Calculated properties

According to rev-vdW-DF2, solid Zn2(C7H14NS2)4 (C7H14NS2 has SMILES CCCCCCNC(=S)[S-]) (molecular crystal, space group P-1, 1 formula unit per primitive cell) has a Zn-S bond length (avg.) of 2.377 angstrom, a shortest S···H contact between neighbouring molecules of 2.44 angstrom, a shortest intermolecular H···H distance of 2.17 angstrom, a shortest intermolecular S···S distance of 3.64 angstrom and a shortest Zn···C contact between neighbouring molecules of 4.10 angstrom.